Computed values

DFT (LDA) gives S substituting for N (next to 3 Si) in Sn3Si3N8 in P-6 (1 in 16) (remark: doubtful) a net spin magnetic moment per cell of 0.000 Bohr magnetons and a maximum site-projected spin moment of 0.000 Bohr magnetons.
LAK gives B$_5$N$_3$As$_2$ in R3m, rhombohedral a N(E) within ~0.4 eV of E$_F$ of 0.061 states/eV per atom.
PBE+D4 predicts that a P$_{S}$ center in a sheet of In$_6$TeSe$_3$S$_2$ (1/6 substitution) (remark: doubtful) has a VBM depth below vacuum of 5.79 eV.
DFT-PBEsol predicts that InAl$_2$P$_2$As (100) in Imm2, orthorhombic (8.0 Å thick film) has a VBM depth below vacuum of 5.45 eV.
WC predicts that Au$_5$Ag (100) in C2/m, monoclinic (14.3 Å thick film) has a calculated bandgap of 0.00 eV.
GLLB-SC gives ZnSe (110) (10.1 Å thick film) a calculated direct gap E$_g$,dir of 2.989 eV. As measured, bulk ZnSe (F-43m) has a band gap of 2.58 eV (298 K).
DFT-r2SCAN predicts that a neutral Vac$_{N}$ center (next to 2 Ge and 1 Hf) in HfGe$_5$N$_8$ in I$\bar{4}$, tetragonal (28-atom supercell, referenced to the pure elements) (remark: doubtful: it includes the strain energy of another functional's geometry) has a formation energy of 1.68 eV.
DFT-r2SCAN gives W2CrMoO12 in Imm2 (remark: doubtful) a harmonic mean of the directional hole effective masses of 0.836 m₀.
DFT (LDA) gives a neutral Vac$_{Te}$ center in NbWS$_3$Te in P3m1, trigonal (biaxial ε$_∥$ = +0.8%, (0001) plane in the ordered lattice's basis, cell size 24 atoms) (remark: doubtful) a N(E) within ~0.4 eV of E$_F$ of 0.453 states/eV per atom.
PET-OMat-S (machine-learned potential) predicts that a Ni$_{V}$ center in NbVN$_2$ in Pmm2, orthorhombic (1/8 substitution) has a substitution energy of 3.44 eV.
DFT-PBE gives InSb (remark: doubtful) a polycrystalline P-wave velocity of 3.253 km s⁻¹, a polycrystalline shear wave velocity of 1.662 km s⁻¹ and a θ$_D$^el of 166.4 K. Experiment gives it a longitudinal speed of sound of 3.59 km/s (293 K), a transverse speed of sound of 1.91 km/s (293 K) and a Debye temperature of 200 K (zincblende, 0 K).
DFT-PBE gives AgCuSn (001) in I4/mmm, tetragonal (19.2 Å thick film) a N(E) within ~0.2 eV of E$_F$ of 0.328 states/eV per atom.